MgPb2S3 (#164), (10-10)-oriented surface, film thickness 13.8 Å by r2SCAN meta-GGA -> electron affinity (EA) 3.63 eV
Ca6Mg3Cu10Au2Ga9 (P2), far pair by r2SCAN meta-GGA -> shortest Au–Au distance 5.877 Å
KAsSeO6 (P312), (11-20) surface, 9.7 Å film by HSE06 hybrid DFT -> calculated electronic band gap 4.24 eV
Ir2RhAl3 (P4/mmm), neutral Ir vacancy, 24-atom cell by r2SCAN meta-GGA -> average nearest-neighbor outward relaxation at the defect site -0.084 Å, maximum atomic displacement in the host lattice 0.089 Å
La4N2O3 (#12), (010)-oriented surface, film thickness 5.5 Å by HSE06 hybrid DFT -> IP 3.40 eV
Nb2Sn3S6Se4 (#8), 2D sheet, 1-layer-thick film by rVV10 -> energy of cleavage 0.37 J m-2
BiAlO3, film, in (100) orientation,, slab thickness of about 8 Å, indexed in the ordered cell, Bi atoms nearest the surface replaced with Y by r2SCAN meta-GGA -> electron affinity (EA) 2.98 eV
NbSn5 (#51), Ti atom occupying a Nb lattice site, sublattice concentration 1/4 by HSE06 hybrid DFT -> substitutional energy -0.36 eV